Simulation summary

crystal, system, functional, remark, separation between the Te under attack and the departing O [Å], interatomic distance from the attacked Te center to the F of the reacting molecule [Å], interatomic distance between the reacting molecule's F and the migrating H [Å], distance of the transferred hydrogen atom from the leaving oxygen atom [Å]
TeO2 (amorphous), "reaction Te-O + HF → Te-F + H-O of one molecule with one Te-O bond, state: pre-reaction complex, site: one bond selected for low TS energy, length: 1.89 Å, attacked Te neighbours: 4 O, leaving O neighbours: 2 Te, bond angle at leaving O: 107°", r2SCAN+rVV10, a learned potential made the glass, 1.89, 2.74, 1.18, 3.70